Calculated properties

transition-state theory on HSE06-D3(BJ)//r2SCAN+rVV10 with a ωB97M-V cluster correction run on H-terminated Si(001)-(2×1), reaction GaCH3(g) + H* → GaH(CH3)* (insertion in a surface bond) at a surface Si atom, 2.36 nm² cell (remark: not checked against measurements) finished: log10 k for the surface reaction of the adsorbed reactant (k in s⁻¹, 800 °C) = 7.4, log10 k for the surface reaction of the adsorbed reactant (k in s⁻¹, 1000 °C) = 8.0